First-principles data

hybrid DFT (HSE06) run on Rb2BaCr2O8 (rubidium barium chromium oxide) in R-3m finished: calculated VBM–CBM gap = 4.46 eV